According to PBEsol, the Zr vacancy in monoclinic zirconium oxide (space group No. 14) (charge -4) (remark: a lower structure may have been missed; this charge state may not be the stable one) has a distance from the vacancy to the nearest O atom of 2.15 Å, a separation between the vacant lattice site and the 2nd closest neighboring oxygen atom of 2.19 Å, a distance of the 3rd closest oxygen atom from the vacancy center of 2.34 Å, a distance of the 4th nearest oxygen atom from the vacant lattice site of 2.40 Å, a separation between the vacant lattice site and each of its 5th to 6th nearest oxygen atoms of 2.42 Å and a distance of the 7th nearest oxygen atom from the vacant lattice site of 2.46 Å.
At the HSE06 level, the O vacancy in bixbyite indium sesquioxide (space group No. 206) (charge +2) (remark: a lower structure may have been missed; this charge state may not be the stable one) shows a distance of the 3rd closest oxygen atom from the vacancy center of 2.65 Å and a distance of the 4th nearest oxygen atom from the vacant lattice site of 2.70 Å.
According to PBEsol, the Zn vacancy in wurtzite zinc monoxide (space group No. 186) (charge -2) (remark: a lower structure may have been missed; this charge state may not be the stable one) has a d(vac–O) for the 3 O atoms closest to the vacancy of 2.11 Å and a distance of the 4th nearest oxygen atom from the vacant lattice site of 2.26 Å.
At the HSE06 level, the Be vacancy in wurtzite beryllium monoxide (space group No. 186) (charge -2) (remark: a lower structure may have been missed; this charge state may not be the stable one) shows a d(vac–O) for the 3 O atoms closest to the vacancy of 1.79 Å and a distance of the 4th nearest oxygen atom from the vacant lattice site of 1.83 Å.